DFT results

- a 5-layer stack of MoS2 in AbA BaB AcA CaC AcA stacking, sites lettered from the bottom, anions in capitals: rev-vdW-DF2 with spin-orbit coupling (remark: not checked against measurements) average electrostatic potential at the atoms of layer 2 relative to those of layer 1 (layers numbered from the bottom) 9.1 mV, average electrostatic potential at the atoms of layer 3 relative to those of layer 2 (layers numbered from the bottom) -62.0 mV, average electrostatic potential at the atoms of layer 4 relative to those of layer 3 (layers numbered from the bottom) -1.7 mV, average electrostatic potential at the atoms of layer 5 relative to those of layer 4 (layers numbered from the bottom) -8.8 mV
- loss of one Cl atom from adsorbed SiCl$_3$CH$_3$ to the surface, forming SiCl$_2$CH$_3$* and Cl*, on Si-terminated CoSi$_2$(111): optB88-vdW//rev-vdW-DF2 (remark: the same calculation in rev-vdW-DF2 missed its lab check) energy barrier for the surface reaction from the adsorbed initial state 1.10 eV, transition-state energy referenced to the vapour-phase reactant 0.58 eV